| crystal | symmetry | system | theory | remark | result |
|---|---|---|---|---|---|
| clean Mo(110) | - | reaction [C5H7O2]* + Mo(NMe2)4 → NMe2* + [C5H7O2]Mo(NMe2)3* (Mo(NMe2)4 = tetrakis(dimethylamido)molybdenum) at a full inhibitor layer of acetylacetone (enol) (bound by Hacac → C5H7O2* + ½ H2; 3.3 per nm²), slab cell with a surface area of 1.54 nm² | r²SCAN+rVV10 | not checked against measurements; from a constrained structure, not a true saddle | E_TS − E(separated reactants) 3.80 eV; surface reaction barrier starting from the adsorbed state 4.53 eV |
| the gas-phase reaction Cu(P(CH3)3)(acac) → Cu(acac) + P(CH3)3 | - | acac: acetylacetonate | a collision-limit estimate on ωB97M-V//PBE0-D3(BJ) with Lindemann falloff | not checked against measurements | log10 of the upper limit to the rate constant in s⁻¹ at 300 °C in 100 Pa of N2 2.6 |
| gaseous PhPO3H2 | - | name: phenylphosphonic acid | ωB97X-D3(BJ) | - | lowest OH Hirshfeld group charge -0.05 e; most positive OH group charge (Hirshfeld) -0.04 e; stockholder (Hirshfeld) charge on P 0.49 e; stockholder (Hirshfeld) charge on the O atom that carries no H -0.43 e; stockholder (Hirshfeld) charge on the C atom that carries no H -0.08 e; lowest CH Hirshfeld group charge 0.01 e |
| 4H-carborundum | - | interstitial cobalt atom (Co_i), 4H polytype, charge +1, spin 1, about C3v symmetry, nucleus: Si with 4 C at 1.81 to 1.98 Å and 1 Co at 2.12 Å, 2.12 Å from the atom with the most spin, mean of 3 alike | HSE06 | the isotropic part lacks core polarization | isotropic ²⁹Si hyperfine parameter A_iso 4.36 MHz; anisotropic part b of the silicon-29 hyperfine interaction (where A∥ = a + 2b) 0.73 MHz |
| threefold-coordinated N with a dangling bond (bonded to three Ga) near Si3N4/GaN interfaces on polar GaN faces | - | 0.8 Å into the GaN from interface 2, the N face, (000-1), of GaN against Si3N4, total charge 0, reaction: N-H + H′2 → N-H′ + HH′ | HISS | one path at one site in one model; an end point may not be fully relaxed; more than one step, with one saddle converged; not checked against measurements | transition-state energy relative to the isolated neutral passivated site and gas-phase H2 1.40 eV |
| D513 Ni2Al3(11-20) with one adsorbed Cl atom per cell | - | 135 Å² surface cell | r²SCAN + Boltzmann transport | this method missed its lab check on pure metals | diffusivity of surface scattering, 1 - p (0 if perfectly specular) 0.334; resistivity increase due to surface scattering times film thickness, per surface, for thick films, averaged over the direction of current flow 10.17 μΩ cm nm; thickness-normalised excess resistivity Δρ·d for one surface of a thick film, current in the [0001] direction 10.65 μΩ cm nm; thickness-normalised excess resistivity Δρ·d for one surface of a thick film, current in the [1-100] direction 9.66 μΩ cm nm; diffuse electron scattering cross section per defect 33.8 Å²; resistivity-thickness product increment from surface defects, per unit areal density (1 nm⁻²), referenced to the clean surface 10.28 μΩ cm nm |
| 2H-tungsten(IV) selenide | #194 | tantalum-nitrogen pair (TaW–NSe), 2H polytype, at the measured lattice, charge -1, Cs symmetry, atom: the defect's N, with 2 W and 1 Ta as neighbours | r2SCAN | - | largest eigenvalue of the on-site force-constant matrix (all other atoms held fixed) 18.0 eV/Å²; self-force constant along the middle principal axis with the rest of the lattice frozen 16.9 eV/Å²; smallest eigenvalue of the on-site force-constant matrix with all other atoms held fixed 15.2 eV/Å² |
| single Zn interstitial in H-free a-SiOC containing 9% C | - | defect charge 0, energetically preferred site of each cell, arithmetic mean over cells | DD-PBE0 on r²SCAN geometries | not checked against measurements; the glass is a bond-switching model | solution energy relative to a free Zn atom -0.32 eV |
| the aqueous reaction H2O2 + Mo(O)2(OH)(OMo(O)2(OH)) → Mo(O)2(OH)2 + Mo(O)2(OH)(OOH) | - | undissociated molecules at 1 mol/L in pure water, no explicit solvent | PBE0-D3(BJ)/SMD//B3LYP-D4 | checked against only a few measurements | reaction free energy at 25 °C 19.3 kJ/mol |
| Σ51 (117)[1-10] symmetric tilt grain boundary in fluorite NiSi2 | - | - | PBEsol | not checked against measurements; a lower structure may exist; may depend on the cell's size | interfacial work of separation 2.67 J m⁻² |
| oxygen vacancy with incorporated hydrogen near the interface between amorphous Al2O3 and the amorphous In3GaZn2O8 beneath it | - | 0.6 Å from interface 2 on the amorphous In3GaZn2O8 side | HSE06 | one site in one model; a lower structure may be missing; not checked against measurements | H dissociation energy to interstitial H 5.3 Å into a-In3GaZn2O8, E_F at the CBM of a-In3GaZn2O8 -0.85 eV |
| breaking of the Ge-Sn bond in a cluster model of GeSn, GeF3-SnH3, on reaction with F⁻ in the aqueous phase | - | 1 M etchant, 3 more waters treated explicitly, associative channel | ωB97M-V/C-PCM//B3LYP-D4 | this method missed its lab check | G_rel (TS4, Ge-O formation, 25 °C, zero at separated reactants) 80.4 kJ/mol; Gibbs energy of the fourth intermediate relative to the separated reactants (with the bond broken and a new group on the center, 25 °C) 57.8 kJ/mol; ΔG(TS5) vs. separated reactants (2 H transfers, 25 °C) 70.3 kJ/mol; free energy of the product complex with respect to the isolated reactants at 25 °C -27.6 kJ/mol |
| C2H2* → CHC* + H* on the N-terminated ε-TaN(10-11) surface | - | - | rev-vdW-DF2 | not checked against measurements | ΔE_rxn (species adsorbed separately) 0.04 eV |
| Co on the Ru site at the Σ3 (112)[1-10] symmetric tilt grain boundary of CsCl-type RuAl | - | solute coverage 1.15 atoms/nm² | PBEsol | the functionals differ on the solute's moment | Co solute magnetic moment 0.81 μ_B |
| gas-phase ion-pair dissociation e⁻ + C2H4 → C2H3⁺ + H⁻ + e⁻ | - | parent molecule: ethylene | ωB97M-V//ωB97X-D3(BJ) | not checked against measurements | thermodynamic energy threshold E_thr at 0 K 12.39 eV |
| hydroxylated m-HfO2(-111) with terminal and bridging OH coverages of 2.3 and 2.3 nm⁻² | - | surface Hf atom (bonded to 7 O; 1.6 Å below the adsorbate-free surface's top heavy atom) beside intact adsorbed CO, 0.76 nm⁻² coverage | r²SCAN+rVV10 | - | shortest Hf–O bond length 2.10 Å; d_max(Hf–O) 2.29 Å |